Simulation summary

[PBEsol+DMFT] Al3 Fe2 Pt1 in P4/mmm, +2% strain along the [100] axis, no transverse cell relaxation: largest lasting moment of a d shell in the paramagnet = 0.441 μB, largest instantaneous moment of a d shell = 1.693 μB, mass enhancement of the quasiparticles = 1.536
[PBEsol+DMFT] VPt3 in Pm-3m, at 3 GPa: largest lasting moment of a d shell in the paramagnet = 1.281 μB, largest instantaneous moment of a d shell = 2.183 μB, mass enhancement of the quasiparticles = 2.016
[PBEsol+DMFT] Ir1 Mo1 O5 in Amm2, P = 2 GPa: largest lasting moment of a d shell in the paramagnet = 0.058 μB, largest instantaneous moment of a d shell = 1.581 μB, mass enhancement of the quasiparticles = 1.037
[PBEsol+DMFT] Co3 Fe1 Si2 in C2/m, P = 5 GPa: largest lasting moment of a d shell in the paramagnet = 2.112 μB, largest instantaneous moment of a d shell = 2.430 μB
[PBEsol+DMFT] Co3 Pt2 Rh1 in Pmm2: largest lasting moment of a d shell in the paramagnet = 1.170 μB, largest instantaneous moment of a d shell = 1.778 μB, mass enhancement of the quasiparticles = 2.522
[PBEsol+DMFT] Pt2 Te6 V1 in P-3m1: largest lasting moment of a d shell in the paramagnet = 2.327 μB, largest instantaneous moment of a d shell = 2.729 μB
[PBEsol+DMFT] Cr1 Pd5 Te1 in P4/mmm, P = 4 GPa: largest lasting moment of a d shell in the paramagnet = 4.386 μB, largest instantaneous moment of a d shell = 4.466 μB
[PBEsol+DMFT] Al5 Co2 Ir2 Ni1 in P1, ordered Cm structure: largest lasting moment of a d shell in the paramagnet = 0.353 μB, largest instantaneous moment of a d shell = 1.364 μB, mass enhancement of the quasiparticles = 1.437
[PBEsol+DMFT] Au3 Ti1 in Pm-3m: largest lasting moment of a d shell in the paramagnet = 1.287 μB, largest instantaneous moment of a d shell = 1.942 μB, mass enhancement of the quasiparticles = 2.015
[PBEsol+DMFT] Au5 Mn1 in Pmmn, (100) biaxial strain, ε = -1.2%: largest lasting moment of a d shell in the paramagnet = 3.907 μB, largest instantaneous moment of a d shell = 3.986 μB
[PBEsol+DMFT] MAX-phase Mo2GaC: largest lasting moment of a d shell in the paramagnet = 0.106 μB, largest instantaneous moment of a d shell = 1.746 μB, mass enhancement of the quasiparticles = 1.098
[PBEsol+DMFT] CrFeH in Pmma: largest lasting moment of a d shell in the paramagnet = 0.273 μB, largest instantaneous moment of a d shell = 1.982 μB, mass enhancement of the quasiparticles = 1.415